Simulation summary

Task: estimate the TASK result for Rh2AuIn (P4/mmm).
Answer: density of states within about 0.4 eV of the Fermi energy 0.800 states/eV per atom

Q: What does LDA give for a neutral Ag_{K} center in K₂AgVCl₆ (P-3m1, trigonal) (30-atom cell)?
A: The density of states within about 0.4 eV of the Fermi energy is 0.412 states/eV per atom, the degree of spin polarisation around E_F is 99.33 %, the total spin moment per cell is 6 μB and the maximum spin magnetic moment on a single atom is 2.142 μB.